Calculated properties

Q: What does r²SCAN ΔSCF on r²SCAN+rVV10 geometries give for a surface Zn atom (bonded to 2 F and O, and to Cl of the adsorbate; 1.2 Å below the adsorbate-free surface's top heavy atom) beside reacted ZrCl4 (split into Cl3F2Zr (with F2 from the slab, on O and Zn) and Cl (on Zn)) on fluorinated hexagonal (wurtzite) ZnO(10-10) with a surface F density of 11.9 nm⁻² (surface coverage 0.75 nm⁻²) (remark: its lab check passed, but had no case like this; the surface is metastable, as it has a lower form; its calibration, in a metal, may not carry over; other products may be lower)?
A: The EB(Zn 2p3/2) (adsorbate-free surface E_vac = 0, calibrated to one experimental line) is 1028.70 eV.

Task: estimate the HSE06 ΔSCF on r²SCAN+rVV10 geometries result for a surface Zn atom (bonded to 3 S, and to N of the adsorbate; level with the adsorbate-free surface's top heavy atom) beside intact adsorbed SiMe3(NMe2) on bare zinc-blende ZnS(110) (surface coverage 0.82 nm⁻²) (remark: its lab check passed, but had no case like this; its calibration, in a metal, may not carry over).
Answer: EB(Zn 2p3/2) (adsorbate-free surface E_vac = 0, calibrated to one experimental line) 1027.13 eV